Task: estimate the r²SCAN molecular dynamics result for the recoil ejection of Al from the surface of bare RuAl(110) (kick along the outward normal to the Al atom, which has 6 Al-Ru and 4 Al-Al bonds to the surface and lies 0.01 Å below the highest atom, 1.00 nm² cell at 0 K, one trajectory after a recoil of 7.821 eV).
Answer: height gained by the aluminum atom after 67.28 fs 3.57 Å, height gained by the aluminum atom after 80.96 fs 4.01 Å and height gained by the aluminum atom after 100.01 fs 4.54 Å

Q: What does r²SCAN molecular dynamics give for the recoil ejection of Al from the surface of bare α-Al2O3(0001) (kick along the outward normal to the Al atom, which has 3 Al-O bonds to the surface and is outermost, 1.37 nm² cell at 0 K, one trajectory after a recoil of 16.96 eV)?
A: The height gained by the aluminum atom after 4.94 fs is 0.54 Å, the height gained by the aluminum atom after 10.31 fs is 1.07 Å, the height gained by the aluminum atom after 15.52 fs is 1.52 Å, the height gained by the aluminum atom after 23.02 fs is 2.05 Å, the height gained by the aluminum atom after 31.72 fs is 2.58 Å and the height gained by the aluminum atom after 40.14 fs is 3.02 Å.